{"compound": "gaseous [FeBr2]2", "method": "PBE0-D3(BJ)", "remark": "a ground state's spin is unsure", "shortest Fe-Br distance (centre to ligand) [Å]": 2.269, "longest Fe-Br distance (centre to ligand) [Å]": 2.440, "intrinsic atomic orbital charge on the central Fe [e]": 1.10, "Bader charge on the central Fe [e]": 1.14, "distance between the two central atoms [Å]": 3.097}